## B3 aluminum arsenide, phosphorus at an interstitial site, q = -1, without phonon-carrier scattering
r2SCAN + T-matrix and Boltzmann transport results
remark: this method missed its lab check on dopants that give free carriers; the defect's scattering is probably a little low
lattice thermal conductivity at 300 K (1e17 defects/cm³): 100 W/(m K)
lattice thermal conductivity at 300 K (1e18 defects/cm³): 96.1 W/(m K)
lattice thermal conductivity at 300 K (1e19 defects/cm³): 72.7 W/(m K)
lattice thermal conductivity at 300 K (1e20 defects/cm³): 31.1 W/(m K)
lattice thermal conductivity at 300 K (1e21 defects/cm³): 10.4 W/(m K)

## sapphire (alumina), silicon at an interstitial site, charge state +2, free-carrier scattering neglected, defect concentration 1 × 10²⁰ cm⁻³, directionally averaged
PBEsol (partly with r2SCAN force constants) + T-matrix and Boltzmann transport results
remark: the same calculation in r2SCAN missed its lab check on dopants that give free carriers; the defect's scattering is probably a little low
lattice thermal conductivity at 300 K (free paths limited by boundaries to 20 nm): 8.98 W/(m K)
lattice thermal conductivity at 300 K (free paths limited by boundaries to 100 nm): 13.3 W/(m K)
lattice thermal conductivity at 300 K (free paths limited by boundaries to 1000 nm): 19.5 W/(m K)

## zincblende GeSi [F-43m], silicon-site strontium, ordered model, charge state 0, off-center Sr after relaxation, akin to a vacancy–interstitial complex, defect density 1e20 cm^-3
r2SCAN + T-matrix and Boltzmann transport results
remark: this method missed its lab check; rough, as its electronic state depends on the k-points; the real, disordered material conducts heat much less well; rough, as an atom is too loosely held to be harmonic; sensitive to a small gap between the defect's levels
lattice thermal conductivity at 300 K (free paths limited by boundaries to 20 nm): 6.35 W/(m K)
lattice thermal conductivity at 300 K (free paths limited by boundaries to 100 nm): 11.0 W/(m K)
lattice thermal conductivity at 300 K (free paths limited by boundaries to 1000 nm): 16.0 W/(m K)

## beta-Ga2O3 [C2/m], Pd on Ga's site, octahedral Ga site, charge +1, no free-carrier scattering, 1e20 defects/cm³, averaged over directions
HSE06 (partly with r2SCAN force constants) + T-matrix and Boltzmann transport results
remark: the same calculation in r2SCAN missed its lab check on dopants that give free carriers
lattice thermal conductivity at 300 K (with only the defect's mass change): 15.8 W/(m K)

## rutile tin dioxide [P4_2/mnm], oxygen-site selenium, charge state 0, optimized geometry with off-center Se, directional average
HSE06 (partly with r2SCAN force constants) + T-matrix and Boltzmann transport results
remark: the same calculation in r2SCAN missed its lab check
lattice thermal conductivity at 300 K (1e17 defects/cm³): 47.7 W/(m K)
lattice thermal conductivity at 300 K (1e18 defects/cm³): 47.4 W/(m K)
lattice thermal conductivity at 300 K (1e19 defects/cm³): 45.0 W/(m K)
lattice thermal conductivity at 300 K (1e20 defects/cm³): 32.8 W/(m K)
lattice thermal conductivity at 300 K (1e21 defects/cm³): 15.0 W/(m K)

## β-silicon carbide, carbon-site copper, neutral charge state, spin magnetic moment 3 μ_B
r2SCAN + T-matrix and Boltzmann transport results
remark: this method missed its lab check; leaves out scattering by the defect's spin or reorientation; may not be converged in the phonon mesh
lattice thermal conductivity at 300 K (1e17 defects/cm³): 501 W/(m K)
lattice thermal conductivity at 300 K (1e18 defects/cm³): 476 W/(m K)
lattice thermal conductivity at 300 K (1e19 defects/cm³): 386 W/(m K)
lattice thermal conductivity at 300 K (1e20 defects/cm³): 214 W/(m K)

## indium gallium zinc oxide [R3m], zinc-site cobalt, direction-averaged, ordered cell, neutral charge state with 3 unpaired electrons, n_def = 1×10^20 cm^-3
r2SCAN + T-matrix and Boltzmann transport results
remark: this method missed its lab check; leaves out scattering by the defect's spin or reorientation; the real, disordered material conducts heat much less well
lattice thermal conductivity at 300 K (free paths limited by boundaries to 20 nm): 5.70 W/(m K)
lattice thermal conductivity at 300 K (free paths limited by boundaries to 100 nm): 10.3 W/(m K)
lattice thermal conductivity at 300 K (free paths limited by boundaries to 1000 nm): 17.2 W/(m K)

## wurtzite aluminum nitride [P6_3mc], magnesium at an interstitial site, isotropic average, with 1e20 neutral defects per cm³
HSE06 (partly with r2SCAN force constants) + T-matrix and Boltzmann transport results
remark: the same calculation in r2SCAN missed its lab check
lattice thermal conductivity at 300 K (free paths limited by boundaries to 20 nm): 23.0 W/(m K)
lattice thermal conductivity at 300 K (free paths limited by boundaries to 100 nm): 41.2 W/(m K)
lattice thermal conductivity at 300 K (free paths limited by boundaries to 1000 nm): 67.6 W/(m K)

## beta-silicon nitride [P6_3/m], silicon-site vanadium, charge state +1, free-carrier scattering neglected, defect concentration 1 × 10²⁰ cm⁻³, directionally averaged
r2SCAN + T-matrix and Boltzmann transport results
remark: this method missed its lab check on dopants that give free carriers; this method makes the pure crystal's conductivity far too high
lattice thermal conductivity at 300 K (with only the defect's mass change): 162 W/(m K)

## wurtzite gallium nitride, gallium-site copper, 1×10^20 uncharged defects per cm³, each with 2 unpaired electrons, mean over directions
r2SCAN + T-matrix and Boltzmann transport results
remark: this method missed its lab check; leaves out scattering by the defect's spin or reorientation; rough, as its electronic state depends on the k-points
lattice thermal conductivity at 300 K (with only the defect's mass change): 236 W/(m K)
lattice thermal conductivity at 300 K (with only the defect's force-constant change): 114 W/(m K)

## zincblende boron nitride, tungsten at an interstitial site, charge state q = 0
PBEsol (partly with r2SCAN force constants) + T-matrix and Boltzmann transport results
remark: the same calculation in r2SCAN missed its lab check; from a small supercell, whose images affect the defect strongly
lattice thermal conductivity at 300 K (1e17 defects/cm³): 854 W/(m K)
lattice thermal conductivity at 300 K (1e18 defects/cm³): 770 W/(m K)
lattice thermal conductivity at 300 K (1e19 defects/cm³): 480 W/(m K)
lattice thermal conductivity at 300 K (1e20 defects/cm³): 149 W/(m K)

## B3 aluminum antimonide, aluminum-site germanium, q = -1, Ge displaced from the lattice site on relaxation, similar to a vacancy–interstitial complex, without phonon–carrier scattering
r2SCAN + T-matrix and Boltzmann transport results
remark: this method missed its lab check on dopants that give free carriers; the defect's scattering is probably a little low
lattice thermal conductivity at 300 K (1e17 defects/cm³): 62.4 W/(m K)
lattice thermal conductivity at 300 K (1e18 defects/cm³): 59.1 W/(m K)
lattice thermal conductivity at 300 K (1e19 defects/cm³): 42.4 W/(m K)
lattice thermal conductivity at 300 K (1e20 defects/cm³): 18.2 W/(m K)
lattice thermal conductivity at 300 K (1e21 defects/cm³): 6.59 W/(m K)

## w-indium nitride, iron at an interstitial site, orientation-averaged, defect charge +2, spin moment 4 μ_B, concentration 1·10²⁰ cm⁻³, neglecting scattering by free electrons and holes
r2SCAN + T-matrix and Boltzmann transport results
remark: this method missed its lab check on dopants that give free carriers; the defect's scattering is probably a little low; leaves out scattering by the defect's spin or reorientation
lattice thermal conductivity at 300 K (with only the defect's force-constant change, as if it had no mass): 54.4 W/(m K)

## carbon [Fd-3m], nickel on a lattice site, q = +2, n_def = 1 × 10²⁰ cm⁻³, no scattering by free carriers
PBEsol (partly with r2SCAN force constants) + T-matrix and Boltzmann transport results
remark: the same calculation in r2SCAN missed its lab check on dopants that give free carriers; from a small supercell, whose images affect the defect strongly
lattice thermal conductivity at 300 K (free paths limited by boundaries to 20 nm): 64.3 W/(m K)
lattice thermal conductivity at 300 K (free paths limited by boundaries to 100 nm): 175 W/(m K)
lattice thermal conductivity at 300 K (free paths limited by boundaries to 1000 nm): 341 W/(m K)

## cubic gallium phosphide, phosphorus-site chlorine, charge state 0, optimized geometry with off-center Cl
HSE06 (partly with r2SCAN force constants) + T-matrix and Boltzmann transport results
remark: the same calculation in r2SCAN missed its lab check; rough, as an atom is too loosely held to be harmonic
lattice thermal conductivity at 300 K (1e17 defects/cm³): 111 W/(m K)
lattice thermal conductivity at 300 K (1e18 defects/cm³): 95.5 W/(m K)
lattice thermal conductivity at 300 K (1e19 defects/cm³): 56.9 W/(m K)
lattice thermal conductivity at 300 K (1e20 defects/cm³): 23.9 W/(m K)

## argutite (germanium dioxide), boron at an interstitial site, q = +3, n_def = 1 × 10²⁰ cm⁻³, no scattering by free carriers
HSE06 (partly with r2SCAN force constants) + T-matrix and Boltzmann transport results
remark: the same calculation in r2SCAN missed its lab check on dopants that give free carriers; the defect's scattering is probably a little low
lattice thermal conductivity at 300 K (perpendicular to c): 31.8 W/(m K)
lattice thermal conductivity at 300 K (along c): 49.2 W/(m K)

## cubic zinc telluride, tellurium-site antimony, q = -1, n_def = 1 × 10²⁰ cm⁻³, no scattering by free carriers
HSE06 (partly with r2SCAN force constants) + T-matrix and Boltzmann transport results
remark: the same calculation in r2SCAN missed its lab check on dopants that give free carriers; the defect's scattering is probably a little low; the change in the bonds probably reaches beyond the atoms calculated
lattice thermal conductivity at 300 K (free paths limited by boundaries to 20 nm): 2.81 W/(m K)
lattice thermal conductivity at 300 K (free paths limited by boundaries to 100 nm): 6.03 W/(m K)
lattice thermal conductivity at 300 K (free paths limited by boundaries to 1000 nm): 11.9 W/(m K)

## MgO [Fm-3m], Pd on Mg's site, neutral, 2 unpaired electrons
PBEsol (partly with r2SCAN force constants) + T-matrix and Boltzmann transport results
remark: the same calculation in r2SCAN missed its lab check; leaves out scattering by the defect's spin or reorientation
lattice thermal conductivity at 300 K (1e17 defects/cm³): 54.2 W/(m K)
lattice thermal conductivity at 300 K (1e18 defects/cm³): 53.9 W/(m K)
lattice thermal conductivity at 300 K (1e19 defects/cm³): 51.8 W/(m K)
lattice thermal conductivity at 300 K (1e20 defects/cm³): 41.2 W/(m K)
lattice thermal conductivity at 300 K (1e21 defects/cm³): 19.8 W/(m K)

## cubic indium oxide, oxygen-site boron, charge state +5, off-site B (interstitial–vacancy-like), free-carrier scattering neglected, defect concentration 1×10²⁰ cm⁻³
PBEsol (partly with r2SCAN force constants) + T-matrix and Boltzmann transport results
remark: the same calculation in r2SCAN missed its lab check on dopants that give free carriers
lattice thermal conductivity at 300 K (with only the defect's mass change): 12.8 W/(m K)

## α-germanium, niobium on a lattice site, q = +1, Nb displaced from the lattice site on relaxation, similar to a vacancy–interstitial complex, without phonon–carrier scattering
r2SCAN + T-matrix and Boltzmann transport results
remark: this method missed its lab check on dopants that give free carriers; rough, as it's largely extrapolated to long waves; rough, as its electronic state depends on the k-points
lattice thermal conductivity at 300 K (1e21 defects/cm³): 11.4 W/(m K)

## m-hafnium oxide, hafnium-site boron, q = +3, B relaxed into a vacancy–B_i-like complex, phonon–electron scattering omitted, n_def = 1 × 10^20 cm^-3, directional avg.
PBEsol (partly with r2SCAN force constants) + T-matrix and Boltzmann transport results
remark: the same calculation in r2SCAN missed its lab check on dopants that give free carriers; the defect's scattering is probably a little low; the host's anharmonic force constants fit less well than usual
lattice thermal conductivity at 300 K (with only the defect's force-constant change): 8.83 W/(m K)

## zinc-blende GaAs [F-43m], interstitial C, neutral, 2 unpaired electrons, 1e20 defects/cm³
PBEsol (partly with r2SCAN force constants) + T-matrix and Boltzmann transport results
remark: the same calculation in r2SCAN missed its lab check; leaves out scattering by the defect's spin or reorientation; from a small supercell, whose images affect the defect strongly
lattice thermal conductivity at 300 K (free paths limited by boundaries to 20 nm): 4.85 W/(m K)
lattice thermal conductivity at 300 K (free paths limited by boundaries to 100 nm): 8.92 W/(m K)
lattice thermal conductivity at 300 K (free paths limited by boundaries to 1000 nm): 14.5 W/(m K)

## cubic aluminum phosphide, aluminum-site tantalum, q = +2, n_def = 1 × 10²⁰ cm⁻³, no scattering by free carriers
r2SCAN + T-matrix and Boltzmann transport results
remark: this method missed its lab check on dopants that give free carriers
lattice thermal conductivity at 300 K (with only the defect's mass change): 40.4 W/(m K)